DFT results

bare Ge(100), with buckled dimers (p(2×2)), etch step CHF3(g) → CHF2 (on 1 Ge) + F (on 1 Ge) (CHF3 breaking its C-F bond), 1.28 nm² cell by rev-vdW-DF2//r2SCAN+rVV10 (remark: not checked against measurements) -> E_a from the adsorbed state 1.03 eV, ΔE_TS (relative to the separated reactants) 0.84 eV, transition-state energy relative to the final state, E_TS − E_FS 1.92 eV, overall barrier height, max(E_j − E_i) for state j after state i 1.03 eV
Si(001)-(2×1):H surface, apart from the reacting sites, reaction CH3* + H* → CH4(g) (recombinative desorption) at the two atoms of one dimer (Si-CH3 and Si-H), surface cell area 2.36 nm² by rev-vdW-DF2//r2SCAN+rVV10 (remark: r2SCAN+rVV10 missed its lab check on barriers) -> activation energy barrier (E_a) 2.76 eV, backward barrier from the adsorbed products 1.13 eV
bare (100)-oriented Si0.5Ge0.5 surface reconstructed into a p(2×2) pattern of tilted dimers, reaction AsH3 → AsH2* + H*, 1.22 nm² surface unit cell by HSE06-D3(BJ)//r2SCAN+rVV10 (remark: r2SCAN+rVV10 missed its lab check on barriers; a lower path may exist; one random arrangement of the alloy) -> activation barrier relative to the adsorbed state 0.39 eV, saddle-point energy relative to the isolated reactants -0.77 eV
hydroxylated α-cristobalite SiO2(101) with 4.9 single silanols per nm², etch step (*O)2(*S)SiF + HF(g) + HF(g) → (*O)(*S)SiF2 + *OH + HF(g) (HF breaking the Si-O back bond, with a second HF as the proton's relay; S in place of one of the site's O neighbours), surface unit cell of 1.63 nm² by ωB97M-V//r2SCAN+rVV10 with a CCSD(T) cluster correction (remark: r2SCAN+rVV10 missed its lab check on barriers; a higher saddle may lie on the way) -> E_a from the adsorbed state 1.87 eV, ΔE_TS (relative to the separated reactants) 0.71 eV, backward barrier from the adsorbed product state 1.05 eV
amorphous HfO2 with 6.7 OH per 100 Å² of surface, reaction pyrrole → NC4H4* + H* (by N-H scission), 1.19 nm² surface unit cell by r2SCAN+rVV10 (remark: this method missed its lab check on barriers; a higher saddle may lie on the way; an approximate top, which may be no true saddle; one patch of a glass that a learned potential made) -> activation barrier relative to the adsorbed state 0.55 eV, saddle-point energy relative to the isolated reactants -0.34 eV
β-Si3N4(0001) with 6.0 NH2 and 6.0 NH per nm², reaction N-SiH2Cl* + H → N-SiHCl* + H2 (hydrogen abstraction by a radical; following N-H* + SiH2Cl2 → N-SiH2Cl* + HCl; the grafted Si is bonded to one NH of the surface), 1.50 nm² cell by HSE06-D3(BJ)//r2SCAN+rVV10 (remark: not checked against measurements) -> E_a from the adsorbed state 0.05 eV, energy of the transition state above the separated reactants 0.04 eV, backward barrier from the adsorbed products 0.65 eV, ΔE‡_overall, largest rise from any state to a subsequent one, desorption step included 0.07 eV
monolayer h-BN, etch step ClF3(g) → ClF2 (near the surface, with no covalent bond to it) + F (on 1 B), where the ClF2 is held as an anion (ClF3 breaking its Cl-F bond), 1.35 nm² supercell by HSE06-D3(BJ)//r2SCAN+rVV10 (remark: not checked against measurements; a spin crossing wasn't calculated) -> E_a (from the adsorbed state) 1.17 eV, ΔE_TS vs. isolated reactants 0.94 eV, E_a,overall (largest value of later-state energy minus earlier-state energy) 1.17 eV
native copper oxide modeled as Cu2O(100) with 5.6 bridging OH nm⁻², reaction O-H* + MoOF4 → O-MoF4(OH)*, 1.43 nm² surface unit cell by rev-vdW-DF2//r2SCAN+rVV10 (remark: r2SCAN+rVV10 missed its lab check on barriers; an electron probably moves on adsorption) -> activation barrier relative to the adsorbed state 1.16 eV